(110)-oriented Mo with a (2×1) superstructure of O in threefold hollows (one O per two surface Mo atoms), reaction [C4H9S]* + MoCl5 → Cl* + [C4H9S]MoCl4* at a full inhibitor layer of butanethiol (bound by BuSH → C4H9S* + ½ H2; 5.0 per nm²), less one molecule per cell,, 1.82 nm² cell | rev-vdW-DF2//r²SCAN+rVV10 (remark: not checked against measurements; the reference layer relaxed to a lower form; the top may be a constrained point on the way into the layer) | transition-state level, with the zero of energy at the separated reactants -0.95 eV
NiSi(010) (bare, space group Pnma, shortest axis b), reaction [C6H5N]H* + Hf(NMe2)4 → [C6H5N]Hf(NMe2)3* + HNMe2 (Hf(NMe2)4 = tetrakis(dimethylamido)hafnium) at a full inhibitor layer of aniline (bound by aniline → C6H6N* + H*; 2.7 per nm²), 1.13 nm² cell, gas at 10 Pa | transition-state theory on rev-vdW-DF2//r²SCAN+rVV10 (remark: not checked against measurements; an unconfirmed saddle; other bonds change too; the slab has a lower form; with estimated vibrations) | E_a(from adsorbed state, 250 °C) in the Arrhenius rate law 1.35 eV | decadic logarithm of the rate coefficient in s⁻¹ for reaction out of the adsorbed state at 250 °C -4.8 | common logarithm of the rate coefficient for the reverse process (per second) at 250 °C 4.6 | log10 of the reaction probability at 250 °C -16.0
pristine (100) surface of TiN, reaction [C4H7O2]* + MoCl5 → Cl* + [C4H7O2]MoCl4* at a full inhibitor layer of butanoic acid (bound by nPrCOOH → C4H7O2* + ½ H2; 5.6 per nm²), 1.78 nm² cell | optB88-vdW//r²SCAN+rVV10 (remark: not checked against measurements; from a constrained structure, not a true saddle) | transition-state level, with the zero of energy at the separated reactants 2.05 eV
amorphous SiO2 with 4.1 OH per nm², reaction [C2H3O2]* + RuCpEt(CO)2 → [C2H3O2]Ru(C5H5)Et(CO)* + CO (RuCpEt(CO)2 = dicarbonyl(cyclopentadienyl)(ethyl)ruthenium) at a full inhibitor layer of acetic acid (bound by AcOH + OH* → C2H3O2* + H2O; 3.4 per nm²), 1.45 nm² cell, gas at 10 Pa | transition-state theory on HSE06-D3(BJ)//r²SCAN+rVV10 (remark: not checked against measurements; an unconfirmed saddle; one patch of a glass that a learned potential made; the slab has a lower form; with estimated vibrations) | log10 of the net rate per site in s⁻¹ at 150 °C, ignoring competing reactions -23.8 | log10 of the net rate per site in s⁻¹ at 250 °C, ignoring competing reactions -19.5 | log10 of the net rate per site in s⁻¹ at 350 °C, ignoring competing reactions -16.5
OH-terminated amorphous HfO₂ (6.7 OH nm⁻²), reaction O-H* + ZnEt2 → O-ZnEt* + C2H6 (ZnEt2 = diethylzinc), 1.19 nm² cell, gas at 10 Pa | transition-state theory on HSE06-D3(BJ)//r²SCAN+rVV10 (remark: r2SCAN+rVV10 missed its lab check on sticking probabilities; one patch of a glass that a learned potential made) | E_a(from adsorbed state, 250 °C) in the Arrhenius rate law 0.61 eV | decadic logarithm of the rate coefficient in s⁻¹ for reaction out of the adsorbed state at 250 °C 6.1 | common logarithm of the rate coefficient for the reverse process (per second) at 250 °C -3.9 | log10 of the reaction probability at 250 °C -0.8
OH-terminated amorphous Al₂O₃ (7.2 OH nm⁻²), reaction C7H18NO3Si* + H* → C7H19NO3Si at a full inhibitor layer of (3-aminopropyl)triethoxysilane (bound by APTES + H* → SiC7H18NO2* + C2H6O; 0.9 per nm²), 1.11 nm² cell | transition-state theory on ωB97M-V//r²SCAN+rVV10 (remark: r2SCAN+rVV10 missed its lab check on layers' densities and losses; one patch of a glass that a learned potential made; the slab has a lower form) | log10 of the net rate per site in s⁻¹ at 150 °C, ignoring competing reactions -10.5 | log10 of the net rate per site in s⁻¹ at 250 °C, ignoring competing reactions -4.4 | log10 of the net rate per site in s⁻¹ at 350 °C, ignoring competing reactions -0.4 | log10 of the net rate per site in s⁻¹ at 450 °C, ignoring competing reactions 2.5
bare Ru(0001), reaction Rh(acac)3 → Rh(acac)2* + acac* (Rh(acac)3 = tris(acetylacetonato)rhodium) at a full inhibitor layer of aniline (bound by aniline → C6H6N* + ½ H2; 1.9 per nm²), 1.57 nm² cell, gas at 10 Pa | transition-state theory on optB88-vdW//r²SCAN+rVV10 (remark: not checked against measurements; with estimated vibrations) | log10 of the net rate per site in s⁻¹ at 150 °C, ignoring competing reactions -17.4 | log10 of the net rate per site in s⁻¹ at 250 °C, ignoring competing reactions -15.3 | log10 of the net rate per site in s⁻¹ at 350 °C, ignoring competing reactions -15.1
Cu(111) (clean surface), reaction Ru(tmm)(CO)3 → Ru(tmm)(CO)2* + CO* (Ru(tmm)(CO)3 = tricarbonyl(trimethylenemethane)ruthenium) at a full inhibitor layer of aniline (bound by aniline → C6H6N* + ½ H2; 5.4 per nm²), less one molecule per cell,, 1.48 nm² cell, gas at 10 Pa | transition-state theory on optB88-vdW//r²SCAN+rVV10 (remark: not checked against measurements; a surface atom is drawn up, over an unknown barrier; from a constrained structure, not a true saddle; with estimated vibrations) | decadic logarithm of the rate coefficient in s⁻¹ for reaction out of the adsorbed state at 250 °C -16.2
amorphous Si₃N₄ with 4.3 NH₂ and 4.3 NH per 100 Å² of surface, reaction N-H* + Ru(acac)2(CO)2 → N-Ru(acac)(CO)2* + Hacac (Ru(acac)2(CO)2 = bis(acetylacetonato)dicarbonylruthenium), 2.33 nm² cell, gas at 10 Pa | transition-state theory on HSE06-D3(BJ)//r²SCAN+rVV10 (remark: not checked against measurements; its edge-sharing tetrahedra may be unusually reactive; one patch of a glass that a learned potential made; the slab has a lower form) | Arrhenius desorption energy E_des of the gaseous product, T = 250 °C 0.92 eV | log10 of the rate coefficient for desorption of the gaseous product in s⁻¹ at 250 °C 10.9
W(110) (clean surface), MoO2Cl2 adsorbed on a full inhibitor layer of butanethiol (bound by BuSH → C4H9S* + ½ H2; 6.1 per nm²), 1.48 nm² cell | r²SCAN+rVV10 (remark: it binds more strongly between the inhibitors; the adsorbed precursor is ionized, so this holds only at about one per cell) | closest Mo···H contact, Mo of the molecule to H of an inhibitor 3.13 Å | precursor Mo height above the top non-hydrogen atom of the undisturbed layer 3.0 Å | total Bader charge of the adsorbed molecule -0.42 e
Si(100)-(2×1), with one H on each dimer atom, carrying the product of RuO4 → RuO3* + O* (with further changes of bonds, opening one of the surface's Si-Si bonds, with one of its O inserted into a bond of the surface), reaction RuO(μ-O)2* + H2 → RuH(OH)(μ-O)2*, 1.18 nm² cell | rev-vdW-DF2//r²SCAN+rVV10 (remark: not checked against measurements; other bonds change too; the precursor's own reaction is doubtful; the reference surface relaxed to a lower form; the surface rearranged as it relaxed) | reaction energy to the adsorbed products, relative to the separated reactants -0.99 eV
Si0.5Ge0.5(100)-(2×1), with one H on each dimer atom, reaction Si-H* + Ru(EtCp)2 → Si-Ru(EtCp)* + EtCpH (Ru(EtCp)2 = bis(ethylcyclopentadienyl)ruthenium), 1.22 nm² cell | HSE06-D3(BJ)//r²SCAN+rVV10 (remark: r2SCAN+rVV10 missed its lab check on barriers; a lower path may exist; one random arrangement of the alloy) | energy barrier with respect to the adsorbed state 1.65 eV | transition-state level, with the zero of energy at the separated reactants 0.84 eV